- displacement of 3 H2O from aqueous [Ru(H2O)6]³⁺ by one C5H10NO2S⁻ anion to form [Ru(C5H10NO2S)(H2O)3]²⁺, ligand, in any protonation state: L-methioninate: r2SCAN-D4/SMD//B3LYP-D4 with 12 explicit outer waters (remark: the same calculation in ωB97M-V/SMD missed its lab check; the method's mean absolute error on like measurements is 1.9 log units) log stability constant (log₁₀ K) at 25 °C 22.5
- reaction [YF2(H2O)6]⁺ + F⁻ ⇌ [YF3(H2O)4] + 2 H2O in aqueous solution: ωB97M-V/SMD//B3LYP-D4 with 12 explicit outer waters plus a DLPNO-CCSD(T) correction found without them (remark: the same calculation in ωB97M-V/SMD missed its lab check; the method's mean absolute error on like measurements is 2.3 log units) log stability constant (log₁₀ K) at 25 °C 3.3
- the aqueous equilibrium [Ru(H2O)6]³⁺ + N2H4 ⇌ [Ru(N2H4)(H2O)5]³⁺ + H2O, ligand, in any protonation state: hydrazine: PBE0-D3(BJ)/SMD//B3LYP-D4 with no outer waters (remark: the same calculation in ωB97M-V/SMD missed its lab check; the method's mean absolute error on like measurements is 8.8 log units) log stability constant (log₁₀ K) at 25 °C 15.2
- ligand exchange reaction [Bi(H2O)8]³⁺ + H3SiO4⁻ → [Bi(H3SiO4)(H2O)7]²⁺ + H2O in water, ligand, in any protonation state: silicate: ωB97M-V/SMD//B3LYP-D4 with no outer waters (remark: this method missed its lab check; the method's mean absolute error on like measurements is 8.1 log units) log stability constant (log₁₀ K) at 25 °C 16.2, standard Gibbs free energy change for the reaction at 25 °C -92.7 kJ/mol
- the aqueous equilibrium [Bi(H2O)8]³⁺ + C2H7NO ⇌ [Bi(C2H8NO)(OH)(H2O)5]³⁺ + 2 H2O, ligand, in any protonation state: ethanolamine: PBE0-D3(BJ)/SMD//B3LYP-D4 with 12 explicit outer waters (remark: the same calculation in ωB97M-V/SMD missed its lab check; the method's mean absolute error on like measurements is 2.2 log units) log stability constant (log₁₀ K) at 25 °C 6.7
- reaction [ZnCl(H2O)5]⁺ + Cl⁻ ⇌ [ZnCl2(H2O)2] + 3 H2O in aqueous solution: PBE0-D3(BJ)/SMD//B3LYP-D4 with 12 explicit outer waters (remark: the same calculation in ωB97M-V/SMD missed its lab check; the method's mean absolute error on like measurements is 2.2 log units) log stability constant (log₁₀ K) at 25 °C 4.1
- ligand exchange reaction [In(H2O)6]³⁺ + CHN4⁻ → [In(CHN4)(H2O)5]²⁺ + H2O in water, ligand, in any protonation state: tetrazolate: ωB97M-V/SMD//B3LYP-D4 with no outer waters (remark: this method missed its lab check; the method's mean absolute error on like measurements is 8.1 log units) log stability constant (log₁₀ K) at 25 °C 8.8, standard Gibbs free energy change for the reaction at 25 °C -50.2 kJ/mol
- aqueous complexation reaction Cu(H2O)4⁺ + C2F3O2⁻ = Cu(C2F3O2)(H2O)3⁰ + H2O, ligand, in any protonation state: trifluoroacetate: ωB97M-V/SMD//B3LYP-D4 with 12 explicit outer waters plus a DLPNO-CCSD(T) correction found without them (remark: the same calculation in ωB97M-V/SMD missed its lab check; the method's mean absolute error on like measurements is 2.3 log units) log stability constant (log₁₀ K) at 25 °C 0.1
- ligand substitution in water ([In(C2O4)(H2O)4]⁺ + C2O4²⁻ ⇄ [In(C2O4)2(H2O)2]⁻ + 2 H2O), ligand, in any protonation state: oxalate: ωB97M-V/SMD//B3LYP-D4 with 12 explicit outer waters (remark: this method missed its lab check; the method's mean absolute error on like measurements is 1.8 log units) log stability constant (log₁₀ K) at 25 °C 4.4, standard Gibbs free energy change for the reaction at 25 °C -25.3 kJ/mol
- the aqueous equilibrium [Ni(H2O)6]²⁺ + C2H3N3 ⇌ [Ni(C2H3N3)(H2O)5]²⁺ + H2O, ligand, in any protonation state: 1,2,3-triazole: PBE0-D3(BJ)/SMD//B3LYP-D4 with 12 explicit outer waters (remark: the same calculation in ωB97M-V/SMD missed its lab check; the method's mean absolute error on like measurements is 2.2 log units) log stability constant (log₁₀ K) at 25 °C 1.9
- reaction [In(H2O)6]³⁺ + C5H5N ⇌ [In(C5H5N)(H2O)5]³⁺ + H2O in aqueous solution, ligand, in any protonation state: pyridine: DLPNO-CCSD(T)/CBS//B3LYP-D4 plus ωB97M-V/SMD solvation with no outer waters (remark: the same calculation in ωB97M-V/SMD missed its lab check; the method's mean absolute error on like measurements is 9.5 log units) log stability constant (log₁₀ K) at 25 °C 4.4
- [Ru(H2O)6]³⁺(aq) + C3H10N2(aq) ⇌ [Ru(C3H10N2)(H2O)4]³⁺(aq) + 2 H2O, ligand, in any protonation state: 1,3-diaminopropane: LC-ωPBE-D3(BJ)/SMD//B3LYP-D4 with no outer waters (remark: the same calculation in ωB97M-V/SMD missed its lab check; the method's mean absolute error on like measurements is 8.8 log units) log stability constant (log₁₀ K) at 25 °C 31.1
- ligand substitution in water ([Cu(H2O)4]⁺ + C5H7NO4²⁻ ⇄ [Cu(C5H7NO4)(H2O)]⁻ + 3 H2O), ligand, in any protonation state: L-glutamate: ωB97M-V/SMD//B3LYP-D4 with no outer waters (remark: this method missed its lab check; the method's mean absolute error on like measurements is 8.1 log units) log stability constant (log₁₀ K) at 25 °C 13.2, standard Gibbs free energy change for the reaction at 25 °C -75.4 kJ/mol
- the aqueous equilibrium [Mn(H2O)6]³⁺ + Cl⁻ ⇌ [MnCl(H2O)5]²⁺ + H2O: LC-ωPBE-D3(BJ)/SMD//B3LYP-D4 with no outer waters (remark: the same calculation in ωB97M-V/SMD missed its lab check; the method's mean absolute error on like measurements is 8.8 log units) log stability constant (log₁₀ K) at 25 °C 16.8
- the aqueous equilibrium [Ga(H2O)6]³⁺ + C4H4O4²⁻ ⇌ [Ga(C4H4O4)(H2O)5]⁺ + H2O, ligand, in any protonation state: succinate: r2SCAN-D4/SMD//B3LYP-D4 with 12 explicit outer waters (remark: the same calculation in ωB97M-V/SMD missed its lab check; the method's mean absolute error on like measurements is 1.9 log units) log stability constant (log₁₀ K) at 25 °C 7.9
- the aqueous equilibrium [Fe(CN)4(H2O)2]⁻ + CN⁻ ⇌ [Fe(CN)5(H2O)]²⁻ + H2O, ligand, in any protonation state: cyanide: r2SCAN-D4/SMD//B3LYP-D4 with 12 explicit outer waters (remark: the same calculation in ωB97M-V/SMD missed its lab check; the method's mean absolute error on like measurements is 1.9 log units) log stability constant (log₁₀ K) at 25 °C 11.4